Computed values

O⁻ + MnCl⁺ ion-pair channel of gas-phase MnOCl under electron impact by CCSD(T)//ωB97X-D3(BJ) (remark: not checked against measurements) => thermochemical threshold energy at 0 K 10.45 eV
gas-phase dissociative ionization e⁻ + GeMeI2 → GeMeI + I⁺ + 2 e⁻ by ωB97M-V//ωB97X-D3(BJ) (remark: not checked against measurements) => thermochemical threshold energy at 0 K 11.67 eV